compound  symmetry  method  remark  result
Tl4CdV5O15Cl  P4  r2SCAN  signs depend on the cell's orientation  piezoelectric coefficient e14 -0.08 C/m2; piezoelectric coefficient e15 -0.21 C/m2; piezoelectric coefficient e31 -0.18 C/m2; piezoelectric coefficient e33 -0.57 C/m2
ErFe3(BO3)4  R32  r2SCAN+U and HSE06  signs depend on the cell's orientation  piezoelectric coefficient e11 -0.79 C/m2; piezoelectric coefficient e14 0.32 C/m2
MgZnSeS  P3m1  r2SCAN  signs depend on the cell's orientation  piezoelectric coefficient e15 -0.17 C/m2; piezoelectric coefficient e22 0.23 C/m2; piezoelectric coefficient e31 -0.10 C/m2; piezoelectric coefficient e33 0.25 C/m2
rhombohedral Ca3SiO5  -  r2SCAN  signs depend on the cell's orientation  piezoelectric coefficient e15 0.17 C/m2; piezoelectric coefficient e22 0.14 C/m2; piezoelectric coefficient e31 0.31 C/m2; piezoelectric coefficient e33 -0.70 C/m2
MgMn5O7F  R3m  r2SCAN+U and HSE06  signs depend on the cell's orientation  piezoelectric coefficient e15 -0.18 C/m2; piezoelectric coefficient e22 -0.07 C/m2; piezoelectric coefficient e31 -0.04 C/m2; piezoelectric coefficient e33 -0.18 C/m2
Cd3Se2S  Cc  r2SCAN+rVV10 and r2SCAN  signs depend on the cell's orientation  piezoelectric coefficient e31 0.15 C/m2; piezoelectric coefficient e32 0.15 C/m2; piezoelectric coefficient e33 -0.30 C/m2; piezoelectric coefficient e35 0.00 C/m2
K3VO(CO3)(O2)2  Cm  r2SCAN  signs depend on the cell's orientation  piezoelectric coefficient e11 -0.05 C/m2; piezoelectric coefficient e12 -0.19 C/m2; piezoelectric coefficient e13 0.15 C/m2; piezoelectric coefficient e15 0.12 C/m2; piezoelectric coefficient e24 -0.06 C/m2; piezoelectric coefficient e26 -0.15 C/m2
ZnIn3AsSe4  P1  r2SCAN+rVV10 and r2SCAN  signs depend on the cell's orientation  piezoelectric coefficient e21 0.03 C/m2; piezoelectric coefficient e22 0.04 C/m2; piezoelectric coefficient e23 0.04 C/m2; piezoelectric coefficient e24 0.01 C/m2; piezoelectric coefficient e25 0.10 C/m2; piezoelectric coefficient e26 0.11 C/m2
ordered RuSb0.5As1.5  Pm  r2SCAN  signs depend on the cell's orientation  piezoelectric coefficient e31 0.07 C/m2; piezoelectric coefficient e32 -0.10 C/m2; piezoelectric coefficient e33 -0.18 C/m2; piezoelectric coefficient e35 -0.01 C/m2
CdBeS2  I-42d  r2SCAN  signs depend on the cell's orientation  piezoelectric coefficient e14 0.17 C/m2; piezoelectric coefficient e36 0.18 C/m2
Bi10Mo3O24  C2  r2SCAN  signs depend on the cell's orientation  piezoelectric coefficient e34 0.03 C/m2; piezoelectric coefficient e36 -0.16 C/m2
Pb3Zn3(TeO6)(PO4)2  P321  r2SCAN  signs depend on the cell's orientation  piezoelectric coefficient e11 0.47 C/m2; piezoelectric coefficient e14 0.33 C/m2
BiGaTe  Cm  r2SCAN+rVV10 and r2SCAN  signs depend on the cell's orientation  piezoelectric coefficient e31 0.08 C/m2; piezoelectric coefficient e32 0.09 C/m2; piezoelectric coefficient e33 0.06 C/m2; piezoelectric coefficient e35 0.13 C/m2
CaTi(SO4)3  R3c  r2SCAN  signs depend on the cell's orientation  piezoelectric coefficient e15 0.12 C/m2; piezoelectric coefficient e22 0.17 C/m2; piezoelectric coefficient e31 0.19 C/m2; piezoelectric coefficient e33 0.29 C/m2
HfSnTe4  Cmc21  r2SCAN+rVV10 and r2SCAN  signs depend on the cell's orientation  piezoelectric coefficient e15 0.05 C/m2; piezoelectric coefficient e24 0.24 C/m2; piezoelectric coefficient e31 0.03 C/m2; piezoelectric coefficient e32 0.13 C/m2; piezoelectric coefficient e33 0.16 C/m2
CaY2HfO6  R3  r2SCAN  signs depend on the cell's orientation  piezoelectric coefficient e11 -0.13 C/m2; piezoelectric coefficient e14 0.07 C/m2; piezoelectric coefficient e15 -0.19 C/m2; piezoelectric coefficient e22 -0.01 C/m2; piezoelectric coefficient e31 -0.30 C/m2; piezoelectric coefficient e33 -0.71 C/m2